Simulation summary

crystal, symmetry, system, method, defect formation energy [eV]
stishovite (SiO2), P42/mnm, "neutral Si vacancy, 24-atom cell, Si-rich", SevenNet-l3i5 (machine-learned potential), 14.22